First-principles data

- IrO2(101) (P42/mnm), 5.2 Å film: DFT (LDA) (remark: doubtful: it includes the strain energy of another functional's geometry) surface energy σ 2.14 J m⁻²
- ZrTiC2(11-20) (R-3m), 9.5 Å film: hybrid DFT (HSE06) (remark: doubtful: it includes the strain energy of another functional's geometry) surface energy σ 3.53 J m⁻²
- InAlSe2(100) (I4/mcm), 12.2 Å film: MACE-MPA-0 (machine-learned potential) surface energy σ 0.10 J m⁻²
- VB3 (C2/m), (001) surface, 11.0 Å film: DFT-PBEsol surface energy σ 3.91 J m⁻²
- MgCuP (P-62m), (10-10) surface, 5.4 Å film: DFT-PBEsol surface energy σ 1.27 J m⁻²
- Ta3Mo4 (R-3m), (0001) surface, 13.0 Å film: r2SCAN+SOC (remark: doubtful: it includes the strain energy of another functional's geometry) surface energy σ 3.66 J m⁻²
- L12 TiAl3(111) (Pm-3m), 6.8 Å film: hybrid DFT (HSE06) (remark: doubtful: it includes the strain energy of another functional's geometry) surface energy σ 1.11 J m⁻²
- Ti2NAs(11-20) (R3m), 9.4 Å film: DFT-PBEsol surface energy σ 2.08 J m⁻²